DFT results

Ga$_3$In$_5$As$_8$ [Pmm2], Pmm2 chemical order, 54% hetero-pairs | revPBE0 (remark: doubtful: it includes the strain energy of another functional's geometry) | ΔE relative to the Pmm2 ordered structure (38% unlike pairs): 0.137 meV atom⁻¹